DFT results

| Crystal | Case | Functional | Remark | Shortest axis of the pseudocubic unit cell [angstrom] | Intermediate pseudocubic lattice parameter [angstrom] | Length of the longest pseudocubic cell edge [angstrom] |
|---|---|---|---|---|---|---|
| Sc:HfO₂ in the antipolar Pbca phase, 6.25 cation% Sc, with compensating V_O on 1.56% of O sites | in-plane lattice fixed to the polar phase's (001) plane at +1% biaxial strain, most stable orientation of this phase, one Hf₃₀Sc₂O₆₃ special quasirandom structure | PBEsol | not checked against measurements | 4.962 | 5.068 | 5.273 |
| monoclinic (P21/c) Hf₀.₅Zr₀.₅O₂ where Al occupies 3.12% of the cation sites and H occupies 1.56% of the anion sites | zero stress, one Zr₁₆Hf₁₅AlO₆₃H special quasirandom structure (SQS) | PBEsol | not checked against measurements | 5.111 | 5.175 | 5.293 |
| Er:HfO₂ in the antipolar Pbca phase, 6.25 cation% Er, with compensating V_O on 1.56% of O sites | in-plane lattice fixed to the polar phase's (111) plane at 0% biaxial strain, most stable orientation of this phase, one Hf₃₀Er₂O₆₃ special quasirandom structure | LDA | not checked against measurements | 4.993 | 5.022 | 5.179 |
| Sc:Hf₀.₅Zr₀.₅O₂ in the antipolar Pbca phase, 12.5 cation% Sc, with compensating V_O on 3.12% of O sites | in-plane lattice fixed to the polar phase's (001) plane at +2% biaxial strain, most stable orientation of this phase, one Hf₁₄Zr₁₄Sc₄O₆₂ special quasirandom structure | r2SCAN | not checked against measurements | 4.975 | 5.155 | 5.339 |
| non-polar Pbcn phase of Hf₀.₅Zr₀.₅O₂ with 3.12% of the cations replaced by Sr and 6.25% by Ta | zero stress, one Zr₁₅Hf₁₄Ta₂SrO₆₄ special quasirandom structure (SQS) | PBEsol | not checked against measurements | 4.953 | 5.202 | 5.696 |
| monoclinic (P21/c) Hf0.5Zr0.5O2 with Sr on 6.25% of the cation sites and Ta on 12.5% of the cation sites | stress-free, one quasi-random Hf13Zr13Ta4Sr2O64 cell | HSE06 | not checked against measurements | 5.159 | 5.198 | 5.325 |
| tetragonal ZrO₂:La,V (P42/nmc, 3.12% La and 3.12% V relative to all cations) | zero stress, one Zr₃₀LaVO₆₄ special quasirandom structure (SQS) | LDA | not checked against measurements | 5.048 | 5.065 | 5.105 |